Calculated properties

## Ba2SnSe3F2 (Pnma)
r2SCAN+rVV10 shifted to the HSE06 gap results
refractive index at long wavelengths: 2.25
electronic permittivity: 5.05
refractive index at 589 nm: 2.39
birefringence at long wavelengths: 0.124
birefringence at 589 nm: 0.146
Abbe number: 9.5

## LiLaEuSe3 (C2/m, monoclinic)
HSE06 results
calculated band gap: 1.03 eV